Simulation summary

- rutile TiO₂/GeO₂ (101) superlattice, 3 and 1 cation planes in turn, stress-free: HSE06 on r2SCAN+rVV10 geometries (remark: not checked against measurements) energy relative to 0.75 rutile TiO2 + 0.25 rutile GeO2 55.9 meV per formula unit